Computed values

- 2H-MoSe₂ (P63/mmc) containing 2.0×10²¹ cm⁻³ substitutional O_Se defects (6.25% of Se sites), periodically doped bulk layered solid, neutral dopants, cell held at the pristine r2SCAN+rVV10 size and shape, no spin-orbit interaction: LAK on r2SCAN+rVV10 geometries (remark: not checked against measurements) number of itinerant carriers in the host bands per dopant 0.00
- anatase TiO2 (I41/amd) with Ce on 3.12% of the Ti sites (9.1×10²⁰ cm⁻³), periodic array of neutral dopants, at the undoped r2SCAN lattice, no spin-orbit coupling: LAK on r2SCAN geometries (remark: not checked against measurements) number of itinerant carriers in the host bands per dopant 0.00
- AlN (P63mc) with C on 1.39% of the Al sites (6.7×10²⁰ cm⁻³), periodic array of neutral dopants, at the undoped r2SCAN lattice, site symmetry m, no spin-orbit coupling: TASK on r2SCAN geometries (remark: not checked against measurements; another form is close in energy, and other methods may prefer it; one dopant per cell can't show mixed charge states) number of itinerant carriers in the host bands per dopant 0.00
- Si (Fd-3m) with Mn on 0.781% of the Si sites (3.9×10²⁰ cm⁻³), periodic array of neutral dopants, at the undoped r2SCAN lattice, no spin-orbit coupling: LAK on r2SCAN geometries (remark: not checked against measurements; one dopant per cell can't show mixed charge states) number of itinerant carriers in the host bands per dopant 0.00
- tin-doped cubic SrTiO₃ (space group Pm-3m), 6.25% Ti-site substitution, 1.0×10²¹ cm⁻³, regularly spaced neutral dopants, constrained to the pristine r2SCAN cell, no SO coupling: TASK on r2SCAN geometries (remark: not checked against measurements; forms that distort the whole host were lower) number of itinerant carriers in the host bands per dopant 0.00
- InGaZnO4:Pb (R3m) at a doping concentration of 7.7×10²⁰ cm⁻³ (6.25% of In replaced), host crystal with unmixed Ga and Zn layers at its undoped r2SCAN lattice constants, regularly spaced neutral dopants, without spin-orbit effects: TASK on r2SCAN geometries (remark: not checked against measurements; one dopant per cell can't show mixed charge states) number of itinerant carriers in the host bands per dopant 0.00
- 2H-WS2 (P63/mmc) with Tc on 4.17% of the W sites (7.7×10²⁰ cm⁻³), bulk layered crystal, periodic array of neutral dopants, at the undoped r2SCAN+rVV10 lattice, site symmetry mm2, no spin-orbit coupling: TASK on r2SCAN+rVV10 geometries (remark: not checked against measurements; another form is close in energy, and other methods may prefer it; one dopant per cell can't show mixed charge states) number of itinerant carriers in the host bands per dopant 0.00